## HCOOH* + O* → HCOO* + OH* over Ru(0001) at an O precoverage of 5.9 per nm², 1.02 nm² surface supercell
harmonic transition-state theory on optB88-vdW//rev-vdW-DF2 results
remark: the same calculation in rev-vdW-DF2 missed its lab check on clean surfaces' barriers
log10 of the forward rate constant in s⁻¹ at 200 °C, per site at unit coverages: 10.8
log10 of the forward rate constant in s⁻¹ at 300 °C, per site at unit coverages: 11.2
log10 of the forward rate constant in s⁻¹ at 400 °C, per site at unit coverages: 11.5
log10(k_rev/s⁻¹) at 300 °C, per site at unit coverages: 8.5

## elementary step CCHCH2CCCHCHC* → CCH2CHC* + CCHCHC* on Rh(211) at an O precoverage of 5.6 nm⁻², 1.07 nm² surface supercell
harmonic transition-state theory on RPBE//rev-vdW-DF2 results
remark: the surface itself rearranges; the layer rearranges into a higher form than its reference, and a lower one may exist; the barrier may be too high, as the path starts above the reactants' lowest state; the saddle has no imaginary mode on a rigid slab; the search may have missed a lower arrangement of the layer
log10 of the forward rate constant in s⁻¹ at 200 °C: -2.5
log10 of the forward rate constant in s⁻¹ at 300 °C: 0.3
log10 of the forward rate constant in s⁻¹ at 400 °C: 2.2